When GaN(10-10) with one OH on each top Ga and one H on each top N, after adsorption of 8.1 HCl per nm² (lateral cell area of 0.99 nm²) is calculated with r²SCAN+rVV10 (remark: a rebuilt layer, which a real surface needn't reach; from a provisional projection), the mean H-N ICOHP (added H bonded to 1 N) is -9.22 eV and the mean H-N bond order ICOBI (added H bonded to 1 N) is 0.82.